We ran LDA on NiHgAsBr (P3m1) and found that its volume is 21.6 Å³/atom.
We ran GGA-PBE on a freestanding sheet of tin telluride SnTe2 and found that its density of states within about 0.2 eV of the Fermi level is 0.494 states/eV per atom.